Simulation summary

CH3CH(CH3)N adsorbed on Cu(111) | rev-vdW-DF2 | minimum adsorbate–surface N–Cu distance 1.92 angstrom | internal C-C bond length of the adsorbate 1.53 angstrom | C–N bond length in the adsorbate 1.46 angstrom